Calculated properties

[HSE] AlN, substitutional Ca impurity at the Al site paired with a substitutional Hf impurity at the Al site, charge +1, spin 1/2, about C1 symmetry, nucleus: Al with 4 N at 1.85 to 1.90 Å, 1.9 Å from the atom with the most spin, the higher in isotropic coupling's size of 2 such (remark: the isotropic part lacks core polarization): isotropic ²⁷Al hyperfine coupling a = -28.5 MHz, axial ²⁷Al hyperfine coupling b (A∥ = a + 2b) = 0.85 MHz
[DD-PBE0 on HSE06 geometries] sapphire (Al2O3), substitutional Mg impurity at the Al site paired with a substitutional Y impurity at the Al site, charge 0, spin 1/2, about C1 symmetry, nucleus: Al with 6 O at 1.85 to 1.96 Å, 1.96 Å from the atom with the most spin (remark: the isotropic part lacks core polarization): isotropic ²⁷Al hyperfine coupling a = -12.8 MHz, axial ²⁷Al hyperfine coupling b (A∥ = a + 2b) = 2.07 MHz